Relaxed structures from a DFT study of Mg on Al's site next to Mg on Al's site in AlN (P63mc)

They can include metastable forms and reference structures, such as a clean host or a free molecule. Learned potentials proposed many of the starting structures, and made any amorphous part.

A periodic cell (Al148Mg2N150, charge +1, net moment 3 μB), relaxed in HSE06:
300
Lattice="15.5237 0 0 -7.7618 13.4439 0 0 0 14.9044" pbc="T T T"
Al 0 1.787 -0.001
Al 4.658 4.48 0.002
Al 7.76 4.482 -0.001
Al 0.004 7.179 0.009
Al 6.21 7.17 0.001
Al 4.66 9.861 0
Al 6.21 12.547 -0.001
N -0.002 1.789 1.897
N 3.101 1.792 1.892
N 6.207 1.797 1.894
N 9.314 1.797 1.895
N 12.419 1.791 1.894
N -1.553 4.467 1.884
N 1.549 4.472 1.892
N 4.655 4.482 1.899
N 7.761 4.484 1.897
N 10.866 4.484 1.896
N -3.118 7.178 1.88
N -0.002 7.183 1.941
N 3.107 7.17 1.896
N 6.209 7.171 1.898
N 9.311 7.173 1.895
N -4.666 9.865 1.89
N -1.568 9.874 1.883
N 1.556 9.87 1.898
N 4.658 9.861 1.898
N 7.759 9.86 1.896
N -6.214 12.548 1.894
N 6.208 12.547 1.897
N -3.115 12.557 1.884
N -0.004 12.558 1.888
N 3.11 12.555 1.892
Al -1.572 6.263 2.39
Al 1.553 0.894 2.48
Al 4.654 0.901 2.477
Al 7.758 0.905 2.479
Al 10.865 0.902 2.476
Al 13.971 0.893 2.48
Al 0.003 3.576 2.477
Al 3.107 3.579 2.482
Al 6.209 3.587 2.482
Al 9.311 3.587 2.481
Al 12.413 3.579 2.47
Al 1.567 6.257 2.475
Al 4.661 6.272 2.484
Al 7.76 6.274 2.479
Al 10.859 6.275 2.47
Al -3.116 8.974 2.467
Al -0.015 9.009 2.484
Al 3.108 8.962 2.466
Al 6.21 8.963 2.48
Al 9.31 8.967 2.478
Al -4.661 11.657 2.477
Al -1.563 11.672 2.469
Al 1.552 11.674 2.461
Al 4.657 11.654 2.479
Al 7.761 11.652 2.48
N -1.742 6.161 4.311
N 1.552 0.893 4.379
N 4.654 0.908 4.374
N 7.761 0.911 4.378
N 10.865 0.906 4.376
N 13.97 0.894 4.381
N 0.002 3.574 4.382
N 3.117 3.565 4.379
N 6.212 3.589 4.38
N 9.314 3.59 4.38
N 12.406 3.572 4.373
N 1.646 6.196 4.362
N 4.671 6.272 4.384
N 7.764 6.274 4.379
N 10.858 6.272 4.375
N -3.123 8.972 4.362
N 3.105 8.959 4.372
N 6.208 8.963 4.38
N 9.308 8.965 4.377
N -0.027 9.118 4.366
N -4.663 11.659 4.376
N -1.573 11.706 4.358
N 1.561 11.698 4.363
N 4.654 11.653 4.38
N 7.758 11.651 4.379
Mg 0.01 7.221 4.871
Al 1.559 9.903 4.864
Al 0.004 1.776 4.968
Al 3.106 1.784 4.967
Al 6.205 1.798 4.963
Al 9.311 1.799 4.964
Al 12.416 1.777 4.967
Al -1.558 4.395 4.99
Al 1.572 4.445 4.974
Al 4.659 4.476 4.965
Al 7.761 4.482 4.966
Al 10.861 4.478 4.97
Al -3.173 7.221 4.996
Al 3.124 7.165 4.972
Al 6.216 7.173 4.968
Al 9.299 7.181 4.969
Al -4.672 9.874 4.965
Al -1.597 9.929 4.952
Al 4.66 9.862 4.957
Al 7.758 9.862 4.964
Al -6.214 12.547 4.966
Al 6.21 12.545 4.966
Al -3.119 12.571 4.966
Al -0.011 12.566 4.954
Al 3.113 12.564 4.958
N -1.677 9.944 6.811
N 1.752 9.974 6.793
N -0.002 1.785 6.866
N 3.101 1.788 6.865
N 6.206 1.798 6.863
N 9.314 1.796 6.864
N 12.418 1.787 6.863
N -1.562 4.447 6.869
N 1.566 4.443 6.871
N 4.659 4.477 6.866
N 7.763 4.483 6.864
N 10.868 4.483 6.867
N 0.007 6.992 6.947
N -3.107 7.174 6.874
N 3.113 7.16 6.875
N 6.213 7.17 6.867
N 9.312 7.171 6.864
N -4.687 9.862 6.862
N 4.669 9.861 6.86
N 7.756 9.86 6.862
N -6.218 12.548 6.863
N 6.207 12.546 6.864
N -3.127 12.577 6.863
N -0.007 12.555 6.86
N 3.117 12.562 6.86
Al 7.754 0.908 7.45
Mg -0.048 8.995 7.368
Al -4.664 11.657 7.448
Al -1.584 11.675 7.445
Al 1.552 0.891 7.454
Al 4.653 0.906 7.456
Al 10.865 0.911 7.458
Al 13.972 0.891 7.455
Al 0.007 3.567 7.467
Al 3.12 3.563 7.461
Al 6.213 3.585 7.453
Al 9.31 3.587 7.453
Al 12.402 3.567 7.465
Al -1.614 6.211 7.494
Al 1.616 6.203 7.492
Al 4.676 6.26 7.459
Al 7.763 6.271 7.455
Al 10.854 6.274 7.462
Al 3.176 8.925 7.49
Al -3.126 8.989 7.453
Al 6.223 8.958 7.457
Al 9.304 8.964 7.455
Al 1.555 11.739 7.48
Al 4.662 11.655 7.456
Al 7.76 11.651 7.452
N 7.763 0.897 9.347
N 6.212 3.585 9.349
N 9.315 3.586 9.349
N 7.76 11.65 9.349
N -4.658 11.651 9.346
N -1.552 11.655 9.346
N 1.552 0.895 9.35
N 4.658 0.898 9.352
N 10.866 0.896 9.351
N 13.969 0.894 9.35
N 0 3.582 9.36
N 3.11 3.579 9.356
N 12.418 3.582 9.356
N -1.558 6.265 9.371
N 1.568 6.258 9.374
N 4.661 6.271 9.354
N 7.764 6.273 9.35
N 10.867 6.274 9.354
N 0.025 8.948 9.412
N -3.105 8.962 9.351
N 3.115 8.956 9.363
N 6.21 8.961 9.351
N 9.312 8.961 9.351
N 4.655 11.649 9.351
N 1.553 11.653 9.356
Al 0 1.784 9.941
Al 3.106 1.786 9.941
Al 6.21 1.793 9.937
Al 9.312 1.794 9.938
Al 12.419 1.788 9.943
Al 4.662 4.477 9.942
Al 7.762 4.481 9.938
Al 10.864 4.481 9.942
Al -3.11 7.176 9.949
Al 6.214 7.169 9.942
Al 9.312 7.171 9.94
Al -4.659 9.862 9.935
Al -1.549 9.861 9.928
Al 4.667 9.861 9.95
Al 7.763 9.86 9.94
Al -6.21 12.546 9.935
Al -3.107 12.549 9.934
Al 6.211 12.546 9.939
Al -0.007 12.551 9.941
Al 3.109 12.551 9.947
Al -1.553 4.468 9.956
Al 1.559 4.463 9.956
Al 0.01 7.157 9.95
Al 3.116 7.163 9.96
Al 1.564 9.858 9.956
N -0.001 1.789 11.835
N 3.104 1.791 11.836
N 6.21 1.794 11.833
N 9.314 1.794 11.833
N 12.419 1.791 11.836
N -1.553 4.479 11.848
N 1.554 4.477 11.847
N 4.658 4.481 11.837
N 7.762 4.482 11.834
N 10.866 4.481 11.836
N -3.103 7.169 11.844
N 0.002 7.161 11.849
N 6.21 7.17 11.837
N 9.314 7.17 11.835
N -4.659 9.859 11.831
N -1.55 9.859 11.832
N 1.561 9.862 11.849
N 4.66 9.859 11.841
N 7.761 9.859 11.835
N -6.211 12.547 11.831
N -3.106 12.548 11.83
N 0.002 12.549 11.835
N 3.106 12.549 11.838
N 6.208 12.546 11.834
N 3.106 7.169 11.85
Al 1.553 0.893 12.42
Al 4.658 0.896 12.418
Al 7.761 0.899 12.42
Al 10.865 0.898 12.422
Al 13.971 0.894 12.422
Al 0.002 3.577 12.425
Al 3.11 3.58 12.425
Al 6.211 3.584 12.422
Al 9.312 3.585 12.421
Al 12.414 3.581 12.423
Al -1.551 6.272 12.432
Al 1.554 6.269 12.434
Al 4.662 6.27 12.427
Al 7.762 6.273 12.422
Al 10.863 6.273 12.42
Al -3.106 8.968 12.415
Al 0.002 8.961 12.416
Al 3.11 8.963 12.432
Al 6.213 8.962 12.425
Al 9.314 8.964 12.419
Al -4.659 11.653 12.416
Al -1.554 11.655 12.415
Al 1.553 11.656 12.426
Al 4.659 11.652 12.425
Al 7.762 11.651 12.42
N 1.551 0.895 14.316
N 4.657 0.9 14.313
N 7.761 0.901 14.315
N 10.865 0.899 14.317
N 13.97 0.895 14.318
N 0.001 3.58 14.318
N 3.106 3.585 14.319
N 6.209 3.587 14.318
N 9.313 3.587 14.318
N 12.415 3.583 14.318
N -1.55 6.275 14.338
N 1.549 6.274 14.334
N 4.658 6.273 14.322
N 7.76 6.274 14.319
N 10.862 6.273 14.316
N -3.108 8.968 14.311
N -0.001 8.964 14.323
N 3.105 8.963 14.327
N 6.209 8.962 14.32
N 9.312 8.963 14.316
N -4.66 11.654 14.311
N -1.554 11.657 14.311
N 1.552 11.656 14.321
N 4.657 11.652 14.32
N 7.76 11.651 14.317
Al 3.104 1.791 14.901
Al 6.208 1.795 14.901
Al 9.312 1.795 14.902
Al 12.418 1.789 14.901
Al -1.553 4.469 14.888
Al 1.553 4.474 14.901
Al 10.863 4.481 14.9
Al -3.116 7.178 14.884
Al 3.109 7.169 14.903
Al 9.31 7.173 14.9
Al -4.662 9.865 14.897
Al -1.558 9.867 14.894
Al 1.553 9.865 14.901
Al 7.761 9.86 14.903
Al -6.211 12.548 14.901
Al -3.11 12.552 14.895
Al -0.004 12.554 14.896
Al 3.107 12.552 14.9

A periodic cell (Al148Mg2N150, net moment 2 μB), relaxed in HSE06:
300
Lattice="15.5237 0 0 -7.7618 13.4439 0 0 0 14.9044" pbc="T T T"
Al -0.001 1.792 0.001
Al 3.103 1.792 0
Al 6.208 1.793 0
Al 9.313 1.793 0.002
Al 12.418 1.792 -0.001
Al 1.551 4.479 0.001
Al 4.656 4.481 0
Al 7.761 4.481 0.001
Al 10.865 4.481 0
Al -3.107 7.17 0
Al -0.002 7.169 0.007
Al 3.104 7.167 0.002
Al 6.208 7.17 0.002
Al 9.313 7.17 0
Al -1.555 9.859 0.007
Al 1.547 9.857 0.039
Al 4.658 9.861 0.003
Al 7.761 9.86 -0.001
Al -6.211 12.548 0.001
Al -3.108 12.548 0.001
Al -0.004 12.55 0.002
Al 3.106 12.548 0.003
Al 6.209 12.548 0.002
N 0 1.792 1.896
N 3.103 1.792 1.895
N 6.206 1.795 1.894
N 9.313 1.793 1.898
N 12.421 1.793 1.893
N -1.554 4.476 1.891
N 1.551 4.478 1.895
N 4.657 4.479 1.894
N 7.761 4.482 1.897
N 10.865 4.481 1.896
N -3.108 7.169 1.894
N -0.004 7.162 1.898
N 3.106 7.161 1.89
N 6.209 7.17 1.898
N 9.313 7.17 1.896
N -4.663 9.861 1.891
N -1.562 9.861 1.898
N 4.664 9.863 1.892
N 7.763 9.861 1.893
N -6.211 12.549 1.896
N -3.109 12.55 1.895
N 6.21 12.549 1.898
N -0.008 12.555 1.89
N 3.111 12.553 1.892
N 1.545 9.855 1.952
Al 1.552 0.897 2.483
Al 4.656 0.898 2.482
Al 7.758 0.901 2.488
Al 10.868 0.901 2.485
Al 13.971 0.897 2.484
Al -0.001 3.584 2.484
Al 3.105 3.584 2.482
Al 6.208 3.585 2.483
Al 9.313 3.586 2.485
Al 12.418 3.584 2.482
Al -1.559 6.265 2.484
Al 1.554 6.271 2.484
Al 4.659 6.269 2.488
Al 7.761 6.274 2.485
Al 10.864 6.273 2.485
Al -0.031 8.945 2.526
Al 3.126 8.948 2.5
Al -3.116 8.962 2.484
Al 6.214 8.963 2.485
Al 9.312 8.963 2.482
Al -4.659 11.652 2.484
Al -1.555 11.655 2.484
Al 1.55 11.678 2.5
Al 4.657 11.652 2.487
Al 7.762 11.652 2.484
N 1.552 0.897 4.38
N 4.653 0.902 4.379
N 7.748 0.925 4.383
N 10.879 0.925 4.379
N 13.974 0.898 4.382
N 0 3.581 4.382
N 3.107 3.58 4.379
N 6.21 3.586 4.38
N 9.313 3.59 4.381
N 12.415 3.583 4.377
N -1.579 6.239 4.374
N 4.674 6.249 4.383
N 1.561 6.262 4.377
N 7.765 6.272 4.381
N 10.861 6.271 4.382
N -0.131 8.888 4.409
N 3.226 8.894 4.369
N -3.149 8.958 4.374
N 6.24 8.96 4.379
N 9.31 8.961 4.377
N -4.661 11.654 4.382
N -1.559 11.666 4.377
N 4.662 11.655 4.385
N 7.764 11.654 4.382
N 1.553 11.792 4.369
Mg 1.552 9.859 4.841
Al 0.002 1.791 4.968
Al 3.103 1.792 4.967
Al 6.202 1.802 4.967
Al 9.314 1.797 4.963
Al 12.425 1.8 4.967
Al -1.56 4.466 4.97
Al 1.556 4.474 4.968
Al 4.661 4.471 4.968
Al 7.761 4.482 4.965
Al 10.866 4.481 4.965
Al -0.022 7.119 4.964
Al -3.109 7.168 4.964
Al 3.125 7.151 4.964
Al 6.213 7.169 4.963
Al 9.313 7.171 4.965
Al -4.675 9.861 4.97
Al -1.608 9.867 4.964
Al 4.687 9.852 4.962
Al 7.771 9.861 4.967
Al -6.21 12.551 4.968
Al -3.11 12.556 4.968
Al -0.007 12.575 4.964
Al 3.113 12.578 4.962
Al 6.213 12.55 4.967
N 0.004 7.016 6.847
N -1.685 9.94 6.847
N 0.002 1.789 6.866
N 3.103 1.792 6.865
N 6.204 1.801 6.868
N 9.315 1.799 6.867
N 12.426 1.798 6.866
N -1.565 4.452 6.868
N 1.568 4.451 6.866
N 4.661 4.474 6.868
N 7.762 4.482 6.865
N 10.865 4.481 6.866
N -3.106 7.17 6.868
N 3.117 7.155 6.873
N 6.214 7.168 6.867
N 9.313 7.17 6.866
N -4.689 9.864 6.868
N 4.707 9.865 6.866
N 7.77 9.863 6.866
N -6.212 12.552 6.866
N -3.124 12.577 6.866
N -0.008 12.567 6.873
N 3.135 12.588 6.866
N 6.217 12.553 6.867
N 1.705 9.948 7.023
Mg -0.033 8.944 7.248
Al 0.001 3.58 7.448
Al -1.561 6.243 7.445
Al 1.563 6.24 7.445
Al 10.865 6.274 7.448
Al -3.137 8.971 7.445
Al -4.661 11.656 7.447
Al -1.577 11.679 7.445
Al 4.667 11.658 7.447
Al 1.553 0.897 7.451
Al 4.651 0.909 7.453
Al 7.756 0.915 7.451
Al 10.877 0.923 7.452
Al 13.974 0.899 7.45
Al 3.112 3.574 7.453
Al 6.212 3.587 7.454
Al 9.313 3.59 7.45
Al 12.413 3.58 7.454
Al 4.669 6.26 7.451
Al 7.765 6.271 7.45
Al 3.208 8.932 7.456
Al 6.237 8.96 7.452
Al 9.307 8.961 7.454
Al 7.765 11.654 7.45
Al 1.577 11.757 7.456
N 9.313 3.587 9.35
N 7.762 6.272 9.35
N 10.863 6.273 9.349
N 1.552 0.897 9.351
N 4.656 0.904 9.353
N 7.761 0.902 9.352
N 10.867 0.904 9.352
N 13.97 0.897 9.351
N 0 3.583 9.35
N 3.11 3.581 9.353
N 6.212 3.587 9.352
N 12.413 3.582 9.353
N -1.563 6.262 9.351
N 1.562 6.261 9.352
N 4.661 6.271 9.352
N -3.121 8.96 9.351
N 3.12 8.956 9.353
N 6.216 8.96 9.352
N 9.308 8.96 9.353
N -4.659 11.653 9.35
N -1.56 11.667 9.352
N 1.554 11.669 9.353
N 4.658 11.652 9.351
N 7.761 11.651 9.351
N -0.003 8.961 9.534
Al 0 1.791 9.935
Al 3.103 1.792 9.939
Al 6.208 1.797 9.938
Al 9.313 1.798 9.937
Al 12.42 1.794 9.939
Al -1.558 4.469 9.936
Al 1.557 4.467 9.936
Al 4.66 4.478 9.938
Al 7.762 4.482 9.937
Al 10.863 4.482 9.936
Al -0.001 7.097 9.939
Al -3.112 7.167 9.934
Al 3.109 7.156 9.94
Al 6.213 7.167 9.937
Al 9.312 7.168 9.936
Al -4.672 9.861 9.936
Al -1.617 9.895 9.938
Al 1.613 9.894 9.944
Al 4.677 9.864 9.94
Al 7.763 9.86 9.939
Al -6.212 12.549 9.935
Al -3.116 12.56 9.936
Al -0.01 12.56 9.94
Al 3.119 12.563 9.94
Al 6.213 12.55 9.935
N -0.001 1.792 11.833
N 3.103 1.792 11.835
N 6.208 1.793 11.835
N 9.314 1.794 11.834
N 12.418 1.791 11.835
N -1.553 4.479 11.833
N 1.552 4.479 11.833
N 4.657 4.481 11.835
N 7.761 4.482 11.834
N 10.865 4.481 11.834
N -3.107 7.169 11.832
N -0.001 7.169 11.834
N 3.105 7.171 11.836
N 6.21 7.17 11.834
N 9.313 7.17 11.834
N -4.66 9.86 11.833
N -1.554 9.86 11.834
N 1.553 9.86 11.832
N 4.655 9.858 11.835
N 7.76 9.86 11.835
N -6.211 12.548 11.833
N -3.107 12.549 11.833
N 0 12.548 11.836
N 3.102 12.547 11.835
N 6.208 12.548 11.832
Al 1.551 0.896 12.421
Al 4.655 0.898 12.422
Al 7.761 0.901 12.422
Al 10.865 0.899 12.422
Al 13.971 0.896 12.421
Al -0.001 3.582 12.42
Al 3.105 3.584 12.422
Al 6.21 3.586 12.422
Al 9.313 3.586 12.422
Al 12.416 3.584 12.421
Al -1.562 6.269 12.422
Al 1.558 6.268 12.424
Al 4.66 6.272 12.422
Al 7.762 6.273 12.422
Al 10.863 6.272 12.421
Al -3.114 8.958 12.422
Al -0.001 8.963 12.426
Al 3.109 8.959 12.432
Al 6.211 8.961 12.422
Al 9.311 8.962 12.421
Al -4.66 11.653 12.42
Al -1.555 11.66 12.424
Al 1.55 11.658 12.432
Al 4.658 11.653 12.422
Al 7.761 11.653 12.421
N 1.551 0.896 14.317
N 4.656 0.896 14.317
N 7.761 0.897 14.315
N 10.865 0.896 14.316
N 13.971 0.896 14.316
N -0.001 3.584 14.315
N 3.104 3.585 14.317
N 6.209 3.586 14.317
N 9.313 3.585 14.318
N 12.417 3.585 14.315
N -1.553 6.274 14.315
N 1.55 6.273 14.316
N 4.657 6.274 14.315
N 7.761 6.274 14.318
N 10.865 6.274 14.316
N -3.105 8.963 14.315
N 0.001 8.964 14.321
N 3.097 8.966 14.327
N 6.208 8.962 14.316
N 9.313 8.962 14.315
N 1.551 11.644 14.327
N -4.659 11.652 14.315
N -1.555 11.65 14.315
N 4.656 11.652 14.315
N 7.76 11.652 14.316
Al -1.553 4.479 14.903
Al -4.66 9.861 14.903

A periodic cell (Al148Mg2N150, charge -1, net moment 1 μB), relaxed in HSE06:
300
Lattice="15.5237 0 0 -7.7618 13.4439 0 0 0 14.9044" pbc="T T T"
Al -0.001 1.793 0.001
Al 3.104 1.793 0
Al 6.208 1.793 0.001
Al 9.313 1.793 0.004
Al 12.418 1.793 0.001
Al 4.656 4.482 0.001
Al 7.761 4.482 0.002
Al 10.866 4.482 0
Al 3.104 7.168 -0.001
Al 6.208 7.17 0.004
Al 9.314 7.17 0
Al 1.547 9.856 0.022
Al 4.657 9.86 0.004
Al 7.761 9.859 0.001
Al -6.21 12.548 0.001
Al -0.003 12.549 -0.001
Al 3.104 12.548 0.004
Al 6.208 12.548 0.005
N -0.002 1.791 1.897
N 3.102 1.792 1.896
N 6.206 1.794 1.896
N 9.312 1.793 1.9
N 12.419 1.792 1.895
N -1.555 4.473 1.888
N 1.55 4.475 1.892
N 4.656 4.479 1.896
N 7.76 4.481 1.899
N 10.864 4.48 1.896
N -3.111 7.167 1.886
N -0.005 7.156 1.88
N 3.106 7.161 1.887
N 6.208 7.169 1.9
N 9.311 7.17 1.896
N -4.667 9.862 1.888
N -1.568 9.862 1.88
N 1.543 9.854 1.932
N 4.662 9.862 1.894
N 7.76 9.86 1.895
N -6.212 12.548 1.897
N 6.209 12.548 1.901
N -3.112 12.551 1.892
N -0.008 12.555 1.887
N 3.11 12.552 1.894
Al 1.551 0.896 2.485
Al 4.655 0.896 2.484
Al 7.757 0.896 2.49
Al 10.866 0.897 2.489
Al 13.969 0.896 2.486
Al -0.003 3.585 2.484
Al 3.102 3.585 2.484
Al 6.207 3.584 2.486
Al 9.313 3.585 2.487
Al 12.417 3.584 2.483
Al -1.559 6.267 2.477
Al 1.55 6.273 2.478
Al 4.654 6.271 2.49
Al 7.76 6.274 2.487
Al 10.865 6.274 2.484
Al -0.034 8.944 2.504
Al -3.115 8.962 2.477
Al 3.116 8.951 2.5
Al 6.209 8.963 2.489
Al 9.311 8.963 2.483
Al -4.659 11.65 2.484
Al -1.555 11.652 2.478
Al 1.547 11.669 2.5
Al 4.654 11.65 2.49
Al 7.76 11.651 2.486
N 1.551 0.896 4.382
N 4.652 0.901 4.38
N 7.747 0.921 4.385
N 10.876 0.919 4.383
N 13.972 0.897 4.384
N -0.002 3.58 4.382
N 3.105 3.58 4.38
N 6.208 3.585 4.382
N 9.311 3.588 4.383
N 12.412 3.58 4.378
N -1.585 6.235 4.361
N 1.56 6.262 4.366
N 4.67 6.25 4.385
N 7.762 6.272 4.383
N 10.857 6.269 4.38
N -0.145 8.88 4.363
N 3.212 8.898 4.365
N -3.155 8.955 4.361
N 6.234 8.961 4.383
N 9.305 8.961 4.378
N -4.663 11.653 4.382
N -1.56 11.665 4.366
N 4.658 11.653 4.388
N 7.762 11.653 4.384
N 1.549 11.778 4.365
Mg 1.518 9.84 4.878
Al 0 1.792 4.97
Al 3.102 1.792 4.969
Al 6.201 1.798 4.97
Al 9.312 1.793 4.967
Al 12.421 1.797 4.97
Al -1.561 4.47 4.97
Al 1.552 4.48 4.969
Al 4.657 4.472 4.97
Al 7.76 4.481 4.968
Al 10.865 4.481 4.967
Al -0.028 7.129 4.96
Al -3.108 7.169 4.959
Al 3.115 7.157 4.965
Al 6.208 7.169 4.967
Al 9.312 7.171 4.967
Al 4.672 9.848 4.965
Al -4.672 9.858 4.97
Al -1.603 9.857 4.96
Al 7.767 9.86 4.97
Al -6.211 12.549 4.97
Al -3.106 12.549 4.969
Al 6.208 12.548 4.971
Al -0.007 12.565 4.965
Al 3.102 12.567 4.965
N 0 7.018 6.817
N -1.685 9.936 6.817
N 0 1.788 6.868
N 3.102 1.792 6.867
N 6.204 1.8 6.87
N 9.313 1.797 6.87
N 12.422 1.795 6.869
N -1.568 4.451 6.867
N 1.567 4.453 6.866
N 4.66 4.474 6.87
N 7.761 4.482 6.868
N 10.863 4.481 6.867
N -3.107 7.169 6.862
N 3.114 7.157 6.874
N 6.212 7.168 6.87
N 9.311 7.169 6.867
N -4.692 9.862 6.867
N 4.694 9.862 6.871
N 7.765 9.862 6.869
N -6.214 12.551 6.868
N -3.123 12.576 6.866
N -0.008 12.564 6.874
N 3.125 12.579 6.871
N 6.213 12.55 6.87
N 1.695 9.942 7.005
Al 0 3.584 7.447
Al -1.549 6.251 7.44
Al 1.546 6.252 7.443
Al 10.87 6.277 7.448
Mg -0.061 8.929 7.384
Al -3.124 8.978 7.44
Al -4.659 11.653 7.447
Al -1.575 11.658 7.443
Al 1.552 0.897 7.452
Al 4.652 0.905 7.455
Al 7.754 0.907 7.454
Al 10.873 0.915 7.456
Al 13.972 0.898 7.453
Al 3.109 3.577 7.455
Al 6.211 3.587 7.456
Al 9.313 3.588 7.452
Al 12.413 3.581 7.456
Al 4.662 6.263 7.454
Al 7.763 6.272 7.452
Al 3.187 8.933 7.48
Al 6.228 8.96 7.456
Al 9.307 8.961 7.456
Al 1.567 11.738 7.48
Al 4.66 11.654 7.453
Al 7.763 11.653 7.453
N 0 3.584 9.35
N -1.552 6.273 9.348
N 10.866 6.275 9.349
N -3.106 8.965 9.348
N -4.659 11.654 9.35
N 1.552 0.897 9.352
N 4.656 0.902 9.355
N 7.761 0.904 9.355
N 10.869 0.904 9.356
N 13.971 0.898 9.353
N 3.108 3.583 9.355
N 6.211 3.587 9.354
N 9.314 3.588 9.352
N 12.417 3.586 9.355
N 1.559 6.268 9.352
N 4.662 6.271 9.355
N 7.763 6.274 9.352
N 0.019 8.975 9.442
N 3.125 8.958 9.371
N 6.217 8.962 9.356
N 9.313 8.962 9.355
N -1.555 11.662 9.352
N 1.557 11.672 9.371
N 4.659 11.653 9.356
N 7.762 11.652 9.353
Al 0 1.795 9.935
Al 3.104 1.793 9.939
Al 6.208 1.795 9.939
Al 9.314 1.796 9.939
Al 12.421 1.797 9.94
Al -1.551 4.485 9.932
Al 1.553 4.481 9.934
Al 4.658 4.48 9.939
Al 7.763 4.483 9.938
Al 10.867 4.485 9.936
Al -3.099 7.174 9.927
Al 0.007 7.178 9.93
Al 3.105 7.163 9.942
Al 6.212 7.169 9.939
Al 9.317 7.17 9.936
Al -4.654 9.859 9.932
Al -1.543 9.862 9.93
Al 1.559 9.864 9.944
Al 4.669 9.862 9.948
Al 7.766 9.86 9.94
Al -6.208 12.548 9.935
Al -3.105 12.55 9.934
Al 6.212 12.55 9.937
Al -0.007 12.553 9.942
Al 3.113 12.557 9.948
N 0 1.792 11.834
N 3.103 1.793 11.836
N 6.209 1.795 11.836
N 9.314 1.795 11.836
N 12.42 1.794 11.837
N -1.553 4.479 11.832
N 1.554 4.478 11.833
N 4.658 4.481 11.836
N 7.762 4.482 11.836
N 10.865 4.482 11.834
N -3.106 7.17 11.829
N 0.002 7.162 11.839
N 3.107 7.17 11.84
N 6.211 7.17 11.836
N 9.313 7.17 11.834
N -4.66 9.861 11.832
N -1.559 9.866 11.839
N 1.569 9.87 11.847
N 4.663 9.861 11.843
N 7.762 9.861 11.837
N -6.211 12.549 11.834
N 6.211 12.549 11.835
N -3.108 12.552 11.833
N 0.001 12.551 11.84
N 3.109 12.553 11.843
Al 1.551 0.897 12.421
Al 4.656 0.897 12.42
Al 7.762 0.898 12.422
Al 10.867 0.9 12.425
Al 13.972 0.897 12.422
Al 0 3.586 12.417
Al 3.104 3.585 12.42
Al 6.209 3.586 12.422
Al 9.314 3.587 12.422
Al 12.419 3.587 12.419
Al -1.552 6.274 12.414
Al 1.552 6.272 12.419
Al 4.658 6.274 12.422
Al 7.763 6.275 12.422
Al 10.868 6.276 12.417
Al -3.105 8.964 12.414
Al 0.005 8.966 12.399
Al 3.107 8.965 12.43
Al 6.212 8.962 12.425
Al 9.315 8.963 12.419
Al -4.657 11.652 12.417
Al -1.555 11.653 12.419
Al 1.555 11.653 12.43
Al 4.659 11.654 12.426
Al 7.762 11.653 12.422
N 1.551 0.896 14.318
N 4.656 0.898 14.317
N 7.761 0.9 14.317
N 10.865 0.898 14.319
N 13.971 0.896 14.318
N -0.001 3.583 14.314
N 3.105 3.584 14.317
N 6.209 3.586 14.318
N 9.313 3.585 14.319
N 12.416 3.584 14.315
N -1.557 6.271 14.311
N 1.554 6.271 14.314
N 4.659 6.273 14.317
N 7.761 6.274 14.319
N 10.863 6.273 14.314
N -3.11 8.962 14.311
N 0.001 8.964 14.309
N 3.103 8.964 14.327
N 6.21 8.962 14.319
N 9.311 8.962 14.315
N -4.66 11.653 14.314
N -1.555 11.655 14.314
N 1.552 11.651 14.327
N 4.658 11.653 14.32
N 7.761 11.652 14.318
Al -1.554 4.481 14.9
Al 1.551 4.481 14.903
Al -3.106 7.17 14.898
Al -0.002 7.171 14.895
Al -4.659 9.86 14.9
Al -1.554 9.858 14.895
Al -3.107 12.548 14.903
